AuCs2ICl6 (space group I4/mmm); r²SCAN+rVV10 shifted to the HSE06 gap; direct absorption at 589 nm 42 per μm
SiS (space group Cmc21); r²SCAN+rVV10 shifted to the HSE06 gap; direct absorption at 589 nm 4.5 per μm